According to HSE06 on r2SCAN geometries, an O atom (bonded to 1 In and 3 Zn at 2.01 to 2.06 Å) in amorphous phase of InGaZnO<sub>4</sub> (270 K/ps quench) (defect-free, quenched sample 5) (remark: such values missed their lab check; a learned potential made the glass; the sign means little, as η is near 1) has an oxygen-17 quadrupolar coupling C_Q of 1.91 MHz.